We ran VASP (PBEsol with hybrid band edges) on the 4H polytype of SiC containing 10^18.1 Al atoms/cm³ and 10^19.8 Ge atoms/cm³ as dopants after growth at 1525 °C with anion share 0.5 (remark: in holes, at the solubility limit) and found that its log10 of the doping limit in cm⁻³ is 16.77. When the (10-11) surface of LaAl2Ge2 in P-3m1 is calculated with PBE, the electron work function is 3.45 eV. When monoclinic disodium tin trioxide in C2/c is calculated with the study of doping limits (r²SCAN, against HSE06's band edges), the n-type Fermi-level limit below E$_{C}$ is -0.61 eV. We ran r²SCAN+rVV10 on InGeI3 in Pna21 and found that its formation energy is -0.37 eV atom⁻¹. When trigonal ScCu$_{2}$PbP$_{2}$ in P$\bar{3}$m1 is calculated with r²SCAN, the formation energy is -0.59 eV atom⁻¹. We ran r²SCAN+rVV10 on orthorhombic gadolinium oxide chloride in Pmmn and found that its energy cost of exfoliation per unit area (ΔE$_{exf}$) is 12.6 meV/Å^2. We ran PBE on Ra3Rh4Pb4 in I4/mmm and found that its mass density is 9.55 g/cm^3, its cohesive energy (E$_{coh}$) is 3.76 eV atom⁻¹ and its N(E$_{F}$) is 1.01 per eV per atom. We ran r²SCAN on orthorhombic La$_{3}$Rh$_{4}$Cu$_{4}$ in Immm and found that its magnetic moment per atom is 0.00 μ_B/atom. We ran optB86b-vdW on monoclinic YCBr in C2/m and found that its energy cost of exfoliation per unit area (ΔE$_{exf}$) is 17.7 meV/Å^2. When In4As3P at +0.5% strain is calculated with VASP (mBJ), the log10 of the direct electron Auger coefficient C$_{n}$ is -28.70 cm⁶/s, the log₁₀ of the direct h-h-e Auger–Meitner coefficient C$_{p}$ is -28.07 cm⁶/s and the energy offset of the lowest satellite valley (X or L) is 0.943 eV. We ran r²SCAN on monoclinic MgAlF$_{5}$ in C2/c and found that its magnetic moment per atom is 0.00 μ_B/atom. We ran PBE on CsLi4Pt8 in P-6m2 and found that its formation energy is -0.46 eV atom⁻¹. We ran a learned potential, on slabs that it relaxed and DFT didn't on trigonal KYCu$_{2}$P$_{2}$ in P$\bar{3}$m1 (face: (0 0 1)) and found that its mean surface energy γ of the equilibrium morphology (slabs relaxed by ML force field, not by DFT) is 0.85 J m-2, its percentage area of the dominant form in the equilibrium habit, from slabs optimised with a machine-learned interatomic potential and not DFT is 29 %, its equilibrium crystal shape (ECS) flatness (slabs relaxed by ML potential, not DFT) is 1.54, its Wulff shape elongation (MLIP-relaxed slabs, no DFT relaxation) is 1, its Wulff particle sphericity Ψ (surface slabs relaxed by a machine-learning force field, not DFT) is 0.90 and its {001} contribution to the surface area of the equilibrium crystal shape (ECS), from slabs optimized with an ML potential rather than DFT is 29 %. We ran r²SCAN on an O$_{i}$ center in orthorhombic Na$_{5}$GdO$_{4}$ in Pmmn and found that its O binding energy (one added atom) is 0.25 eV, its excess volume of the cell with one added O atom over the pristine cell is 8.2 Å3 and its M$_{tot}$(host cell + one O atom) − M$_{tot}$(host cell) is 0.00 Bohr magnetons. We ran r²SCAN+rVV10 on Ca3SiO in Pm-3m and found that its mass density is 2.66 g/cm^3, its formation energy with respect to competing phases is -29 meV/atom and its cohesive energy (E$_{coh}$) is 4.54 eV atom⁻¹. When the tetragonal ThRh$_{2}$B$_{2}$C (001) surface in I4/mmm is calculated with r²SCAN, the surface energy σ is 1.85 J m-2. We ran RPBE on the monoclinic V$_{4}$RuRh$_{2}$Pt (001) surface in Pm and found that its RPBE ΔE$_{ads}$(*H) is -0.69 eV, its RPBE ΔE$_{ads}$(*N) is -1.56 eV and its RPBE adsorption energy difference E$_{ads}$(H) − E$_{ads}$(N) is 0.87 eV. We ran r²SCAN+rVV10 on tetragonal CsIr$_{2}$Pt$_{2}$Ga$_{4}$ in P4/mmm and found that its formation energy is -0.33 eV atom⁻¹. We ran our DFT code (PBE) on Ru3Pd/Ru(0001), 150 °C, 100 Pa (remark: counted from water less hydrogen) and found that its ΔE(O*) is -0.34 eV. When Si: the Si(001) surface with 1 Ge, 1 O, 1 Si and 3 H added, structure e42c2a is calculated with our DFT code (PBEsol), the energy change from the start is -3.27 eV. We ran r²SCAN+rVV10 on orthorhombic MnIBr in P222$_{1}$ and found that its energy cost of exfoliation per unit area (ΔE$_{exf}$) is 11.1 meV/Å^2 and its non-dispersion part of the exfoliation energy is 2.0 meV/Å^2. We ran r²SCAN on Li4BrCl3 in P-43m and found that its average volume per atom is 21.6 Å3/atom. When H|Ge1Si1Ge1|H at +0.5% strain with 15×10¹² electrons per cm² is calculated with Quantum ESPRESSO (PBE, charged gate), the bandgap Stark shift is -22 meV, the voltage on the gate is 2.07 V and the capacitance-equivalent thickness (CET) is 1.71 nm. We ran r²SCAN+rVV10 on the hexagonal BaGaSn (0001) surface in P6$_{3}$/mmc and found that its electron work function is 1.91 eV.